Simulation summary

1. triclinic La₂YIn₃Se₅S (P1): DFT-HSE06 mixing energy relative to La₂YIn₃S₆ and La₂YIn₃Se₆ in the C2/m structure -1.144 meV per atom